{"formula": "HfTe2", "sg": "P-3m1, No. 164", "case": "2D slab, 1 layer", "xc": "r2SCAN", "average DOS within approximately ±0.2 eV of the Fermi level [states/eV per atom]": 0.234}
{"formula": "WMoSi4", "sg": "Cmmm, No. 65", "case": "(010) facet, 7.8 Å film", "xc": "PBEsol", "average DOS within approximately ±0.2 eV of the Fermi level [states/eV per atom]": 0.506}
{"formula": "MnCoS2", "sg": "R-3m, No. 166", "xc": "PBEsol", "average DOS within approximately ±0.2 eV of the Fermi level [states/eV per atom]": 0.627, "mean Fermi speed [10⁵ m/s]": 3.784, "spin polarisation in the vicinity of the Fermi level [%]": -6.96, "largest single-site spin moment (m_max) [μ_B]": 4.006}
{"formula": "VWN2", "sg": "Imm2", "case": "(100) surface, 5.7 Å film", "xc": "r2SCAN", "average DOS within approximately ±0.2 eV of the Fermi level [states/eV per atom]": 0.644}
{"formula": "PdNiGeSi", "case": "(100)-oriented film, about 8 Å thick (on the ordered crystal's own axes)", "xc": "PBE", "average DOS within approximately ±0.2 eV of the Fermi level [states/eV per atom]": 0.443}
{"formula": "NbMo2", "sg": "Fmmm, No. 69", "case": "(100) facet, 4.8 Å film", "xc": "LDA", "average DOS within approximately ±0.2 eV of the Fermi level [states/eV per atom]": 1.457}
{"formula": "HfReSi", "sg": "P-62m, No. 189", "case": "(10-10) facet, 12.0 Å film", "xc": "r2SCAN", "average DOS within approximately ±0.2 eV of the Fermi level [states/eV per atom]": 0.432}
{"formula": "MoP", "sg": "P-6m2, No. 187", "case": "(11-20) facet, 8.0 Å film", "xc": "PBEsol", "average DOS within approximately ±0.2 eV of the Fermi level [states/eV per atom]": 0.932}
{"formula": "FeCoP", "sg": "Pnma, No. 62", "case": "(001) facet, 9.7 Å film", "xc": "PBEsol", "average DOS within approximately ±0.2 eV of the Fermi level [states/eV per atom]": 0.752, "spin polarisation in the vicinity of the Fermi level [%]": -38.60, "largest single-site spin moment (m_max) [μ_B]": 2.010}
{"formula": "LiYAlSi2", "sg": "Imm2", "case": "(100) surface, 8.1 Å film", "xc": "PBE", "remark": "doubtful", "average DOS within approximately ±0.2 eV of the Fermi level [states/eV per atom]": 0.310}
{"formula": "Ta2MoSi6", "sg": "C222, No. 21", "case": "(001) facet, 19.6 Å film", "xc": "r2SCAN+rVV10", "average DOS within approximately ±0.2 eV of the Fermi level [states/eV per atom]": 0.460}
{"formula": "MoPt", "case": "(001)-oriented film, about 10 Å thick ({10-10} on the underlying hexagonal axes), with Ge for the outermost Pt", "xc": "vdW-DF-cx", "average DOS within approximately ±0.2 eV of the Fermi level [states/eV per atom]": 0.682}
{"formula": "MoSi2-type Hf2Cu", "sg": "I4/mmm, No. 139", "case": "(100) facet, 6.3 Å film", "xc": "r2SCAN", "average DOS within approximately ±0.2 eV of the Fermi level [states/eV per atom]": 0.998}
{"formula": "HfZrNbTe6", "sg": "Cm, No. 8", "xc": "PBE", "average DOS within approximately ±0.2 eV of the Fermi level [states/eV per atom]": 0.533}
{"formula": "hexagonal WN", "sg": "P-6m2, No. 187", "case": "(11-20) facet, 7.2 Å film", "xc": "PBE", "average DOS within approximately ±0.2 eV of the Fermi level [states/eV per atom]": 0.615}
{"formula": "RhPt", "sg": "R-3m, No. 166", "case": "(10-10) facet, 3.9 Å film", "xc": "PBE", "average DOS within approximately ±0.2 eV of the Fermi level [states/eV per atom]": 1.915}
{"formula": "CoAg", "sg": "P4/nmm, No. 129", "case": "(110) facet, 5.8 Å film", "xc": "PBEsol", "average DOS within approximately ±0.2 eV of the Fermi level [states/eV per atom]": 0.679, "spin polarisation in the vicinity of the Fermi level [%]": -51.55, "largest single-site spin moment (m_max) [μ_B]": 1.845}
{"formula": "TaMnSi4", "sg": "C2/m, No. 12", "case": "(100) facet, 11.7 Å film", "xc": "PBE", "average DOS within approximately ±0.2 eV of the Fermi level [states/eV per atom]": 0.508, "spin polarisation in the vicinity of the Fermi level [%]": 7.08, "largest single-site spin moment (m_max) [μ_B]": 1.228}
{"formula": "fcc Co", "case": "(110) facet, 8.6 Å film", "xc": "revPBE", "average DOS within approximately ±0.2 eV of the Fermi level [states/eV per atom]": 1.090, "spin polarisation in the vicinity of the Fermi level [%]": -71.27, "largest single-site spin moment (m_max) [μ_B]": 1.879}
{"formula": "HfTiSi2", "sg": "Pmc21, No. 26", "case": "(010) facet, 10.3 Å film", "xc": "LDA", "average DOS within approximately ±0.2 eV of the Fermi level [states/eV per atom]": 0.713}
{"formula": "MoGeSi", "sg": "I4mm, No. 107", "case": "(110) facet, 9.2 Å film", "xc": "r2SCAN", "average DOS within approximately ±0.2 eV of the Fermi level [states/eV per atom]": 0.477}
{"formula": "TaP", "sg": "P-6m2, No. 187", "case": "(11-20) facet, 6.6 Å film", "xc": "SCAN", "average DOS within approximately ±0.2 eV of the Fermi level [states/eV per atom]": 0.448}
{"formula": "monoclinic Nb6C5", "sg": "C2/m, No. 12", "case": "(110) facet, 4.5 Å film", "xc": "BLYP", "average DOS within approximately ±0.2 eV of the Fermi level [states/eV per atom]": 0.746}
{"formula": "alpha-MoSi2", "sg": "I4/mmm", "case": "(100) surface, 8.0 Å film", "xc": "LDA", "average DOS within approximately ±0.2 eV of the Fermi level [states/eV per atom]": 0.576}
{"formula": "TiSi2-type TiGe2", "case": "(010) facet, 13.0 Å film", "xc": "PBE", "average DOS within approximately ±0.2 eV of the Fermi level [states/eV per atom]": 0.485}
{"formula": "NiCu2Al4", "sg": "R3m", "case": "(11-20) surface, 5.5 Å film", "xc": "r2SCAN+rVV10", "remark": "doubtful", "average DOS within approximately ±0.2 eV of the Fermi level [states/eV per atom]": 0.500}
{"formula": "NiAs2", "sg": "Fm-3m, No. 225", "case": "(111) facet, 10.0 Å film", "xc": "PW91", "average DOS within approximately ±0.2 eV of the Fermi level [states/eV per atom]": 0.428}
{"formula": "ScVGe4", "sg": "F222, No. 22", "case": "(110) facet, 8.7 Å film", "xc": "LDA", "average DOS within approximately ±0.2 eV of the Fermi level [states/eV per atom]": 0.696}
{"formula": "tetragonal LaC2", "case": "(100) facet, 3.9 Å film", "xc": "PBE", "average DOS within approximately ±0.2 eV of the Fermi level [states/eV per atom]": 0.329}
{"formula": "alpha-SnO", "sg": "P4/nmm", "xc": "LDA", "average DOS within approximately ±0.2 eV of the Fermi level [states/eV per atom]": 0.059}
{"formula": "L10 MnGa", "case": "(110) facet, 9.4 Å film", "xc": "PW91", "average DOS within approximately ±0.2 eV of the Fermi level [states/eV per atom]": 0.652, "spin polarisation in the vicinity of the Fermi level [%]": -2.07, "largest single-site spin moment (m_max) [μ_B]": 2.667}
{"formula": "Cu2SeBr", "sg": "R3m", "xc": "PBE+D3", "average DOS within approximately ±0.2 eV of the Fermi level [states/eV per atom]": 0.543, "mean Fermi speed [10⁵ m/s]": 3.722}